Calculated properties

LDA gives Ge₂ZrNbO₆ (Pmm2, #25) a density of states within about 0.2 eV of the Fermi level of 0.218 states/eV per atom. LAK gives ScAuGa (P6₃mc, #186) (-1.6% biaxial strain in the (0001) plane) a density of states within about 0.2 eV of the Fermi level of 0.605 states/eV per atom. LDA predicts that MoSbBr (P-6m2) has a density of states within about 0.2 eV of the Fermi level of 1.049 states/eV per atom. PBE predicts that MnFe₃Co₂Ni₂ (Fmmm, #69) (-1% biaxial strain in the (001) plane) has a density of states within about 0.2 eV of the Fermi level of 1.005 states/eV per atom, a spin polarisation near the Fermi level of -68.84 %, a largest spin moment on one atom of 3.111 μB, an energy relative to the unstrained cell of 2.591 meV/atom and a mean in-plane stress, positive in tension of -3.170 GPa.